| Crystal | Symmetry | Theory | Remark | Result |
|---|---|---|---|---|
| AuRhTe2 | R-3m | HSE06 hybrid DFT | - | theoretical bandgap 0.00 eV |
| In2Pd8Zr | C2/m | r2SCAN meta-GGA | - | reflectivity (450 nm) 57 %; reflectivity (550 nm) 55 %; reflectivity (633 nm) 56 %; reflectivity (650 nm) 56 % |
| Pt9InSn2 | P4/mmm | r2SCAN meta-GGA | metallic, and in good metals electrons carry most of the heat | bulk modulus divided by modulus of rigidity 3.09; longitudinal speed of sound 4.20 km s⁻¹; shear wave velocity 2.00 km s⁻¹; mean sound speed 2.25 km s⁻¹; Debye temperature 264 K; minimal lattice thermal conductivity (k_min) 0.71 W/m·K |
| AuMg2Ca | Cmcm | r2SCAN meta-GGA | - | average volume per atom 23.9 A^3/atom |